[r2SCAN + SOC] ScFeIr in #74: local orbital moment on Sc for spin quantisation along the a axis = -0.017 Bohr magnetons, local orbital moment on Ir for spin quantisation along the a axis = 0.033 Bohr magnetons, mL(Sc) with spins along the c direction = -0.041 Bohr magnetons, mL(Ir) with spins along the c direction = 0.043 Bohr magnetons
[r2SCAN+U+rVV10] Co2MnO6 in C2/m: calculated energy band gap = 1.36 eV
[HSE] Sn2TeSe6 in #12, V_Se center, Wyck. 4i, x/a = 0.17, y/b = 0, z/c = 0.09 (remark: further charges may be stable): transition level (+2/0) above Ev = 0.35 eV, transition level (+2/0) below Ec = 0.24 eV
[r²SCAN] Pd4Au4Zn in #139: principal component of the electric field gradient at the gold site = -7.49 ×10²¹ V/m², Au-site field-gradient asymmetry parameter = 0.37